DFT results

| Compound | Space group | System | Functional | Result | experiment |
|---|---|---|---|---|---|
| hexagonal diamond (C) | - | -0.8% biaxial strain in the (0001) plane | RPBE | hole mass (harmonic mean over directions) 0.456 m_e; energy relative to the unstrained cell 2.957 meV/atom; mean in-plane stress, positive in tension -10.32 GPa | C (diamond, Fd-3m): hole mass = 1.1 m_e (single crystal, effective mass from Hall data, natural p-type, Hall measurements) |
| TiPtS2Se2 | No. 164 | +1% biaxial strain in the (0001) plane | rev-vdW-DF2 | lattice constant a 3.620 Å; lattice constant c 10.84 Å; density 6.277 g/cm³; mean distance to the nearest neighbour 2.493 Å; shortest distance from S to its first shell of neighbours 2.480 Å; longest distance from S to its first shell of neighbours 2.480 Å | - |